Simulation summary

Zn4BeS5 (zinc beryllium sulfide) (space group I-4m2), T = 300 K | r²SCAN | a-axis lattice thermal conductivity 22 W/m-K | b-direction phonon thermal conductivity kph 22 W/m-K | lattice thermal conductivity along the c axis 16 W/m-K
SrAg2GeSe4 (space group I222), holes | HSE06 with spin–orbit coupling | Seebeck coefficient at 900 K and a carrier concentration of 1e+18 cm⁻³ 402 μV/K | Seebeck coefficient at 900 K and a carrier concentration of 1e+19 cm⁻³ 312 μV/K | Seebeck coefficient at 900 K and a carrier concentration of 1e+20 cm⁻³ 137 μV/K
Tl2SiS3 (space group P-1), T = 300 K | r2SCAN+rVV10 | 100 × F_cubic/F_harmonic at classical thermal displacements 19 | percentage contribution of four-phonon processes to the scattering of heat-carrying phonons 20 | percentage of lattice thermal conductivity from wave-like tunnelling 26
antiperovskite Rb3AuO | r2SCAN with spin–orbit coupling (remark: The undoped crystal's own electrons and holes change the coefficient by 10 μV/K or more up to 10¹⁹ per cm³ at 300 K, up to 10²⁰ at 600 K and up to 10²¹ at 900 K, and the second set's often at heavier doping and lower temperature too. Those values, of which some even have their sign reversed, hang on the gap, and on giving electrons and holes the same relaxation time. r2SCAN usually makes a gap too narrow. HSE06 gives these bands a gap of 0.94 eV) | carrier concentration n = p in the undoped material at 300 K 1.7e+18 cm⁻³ | carrier concentration n = p in the undoped material at 600 K 3.3e+19 cm⁻³ | carrier concentration n = p in the undoped material at 900 K 1.1e+20 cm⁻³
Ba3WO6 (barium tungsten oxide) (space group R-3) | r²SCAN | static dielectric constant 16.8
ZnMnCr4S8 (zinc manganese chromium sulfide) (space group F-43m) | r2SCAN and HSE06 | static dielectric constant 10.2
hexagonal SrNiO3 (space group P63/mmc), electrons as charge carriers | HSE06 with spin–orbit coupling | Seebeck coefficient at 600 K and a carrier concentration of 1e+18 cm⁻³ -776 μV/K | Seebeck coefficient at 600 K and a carrier concentration of 1e+19 cm⁻³ -578 μV/K | Seebeck coefficient at 600 K and a carrier concentration of 1e+20 cm⁻³ -380 μV/K | Seebeck coefficient at 600 K and a carrier concentration of 1e+21 cm⁻³ -191 μV/K
CaMoO3 (space group Pnma), O 1s core level | r2SCAN+U | binding energy relative to the valence band maximum 529.44 eV
Al2Se3 (aluminum selenide) (space group Cc), T = 600 K | r²SCAN | κL ∥ a (within one 100 nm grain) 1.6 W/m-K | b-axis κph within one 100 nm crystallite 1.3 W/m-K | lattice thermal conductivity along the c axis within a single 100 nm grain 2.2 W/m-K
BaSr2AlO4F (space group I4/mcm), at 300 K | r²SCAN | frequency at which the normalised accumulated lattice thermal conductivity reaches 50% 64 cm^-1 | frequency at which the normalised accumulated lattice thermal conductivity reaches 90% 284 cm^-1
Hg3BeTe4 (mercury beryllium telluride) (space group I-42m) | r²SCAN | Be rms displacement ⟨u²⟩^(1/2) per Cartesian component at 0 K 7.4 pm | Be rms displacement ⟨u²⟩^(1/2) per Cartesian component at 300 K 12.6 pm | Te rms displacement ⟨u²⟩^(1/2) per Cartesian component at 0 K 4.1 pm | Te rms displacement ⟨u²⟩^(1/2) per Cartesian component at 300 K 12.7 pm | Hg rms displacement ⟨u²⟩^(1/2) per Cartesian component at 0 K 4.7 pm | Hg rms displacement ⟨u²⟩^(1/2) per Cartesian component at 300 K 17.7 pm
C12H8CdN10S2 (space group Aea2) | r2SCAN+rVV10 | mean phonon frequency ⟨ω⟩ for Cd atoms 113 cm^-1 | mean phonon frequency ⟨ω⟩ for C atoms 860 cm^-1 | mean phonon frequency ⟨ω⟩ for N atoms 711 cm^-1 | mean phonon frequency ⟨ω⟩ for H atoms 1670 cm^-1 | mean phonon frequency ⟨ω⟩ for S atoms 206 cm^-1